DFT results

Within r2SCAN on HSE06 geometries, N on O's site next to Y on Zr's site in monoclinic ZrO2 (P21/c) (charge +3, spin 1/2, on the O site with 3 Zr at a mean 2.09 Å, about C1 symmetry, nucleus: Zr with 7 O at 2.02 to 2.31 Å and 1 N at 2.62 Å, 2.62 Å from the atom with the most spin) is found to have a quadrupolar coupling constant of ⁹¹Zr of 49.4 MHz and a spin-up minus spin-down electron count in the atom's Voronoi cell of 0.001 electrons.